Calculated properties

Compound & Symmetry & Functional & Result \\
\hline
Sr8IrPd2 & C2/m & r2SCAN+rVV10 & states at Fermi level with spin-orbit coupling 0.55 per eV per atom \\
hexagonal La5AuSn3 & P63/mcm, #193 & DFT (r2SCAN) & net spin moment (with spin-orbit coupling) 1.66 μB per formula unit \\
cubic Cs4Ag3CuF12 & Im-3m, #229 & r2SCAN+U & field gradient Vzz (Cs) -4.20 ×10²¹ V/m²; field gradient's asymmetry (Cs) 0.00; quadrupole coupling size (Cs) 0.349 MHz; highest NQR line (Cs) 0.075 MHz; field gradient Vzz (Ag) -7.49 ×10²¹ V/m²; field gradient's asymmetry (Ag) 0.00 \\
tetragonal ZrNb & P4/nmm, #129 & DFT (r2SCAN) & interband ε2 (0.5 eV) 85; interband ε2 (0.75 eV) 61; interband ε2 (1 eV) 46; interband ε2 (1.25 eV) 30; interband ε2 (1.5 eV) 26; interband ε2 (2 eV) 17 \\